{"formula": "NaAlTe₂", "sg": "I-42d", "xc": "HSEsol", "calculated least direct gap [eV]": 3.12, "density [g/cm³]": 3.84, "energy above competing phases [meV/atom]": 10}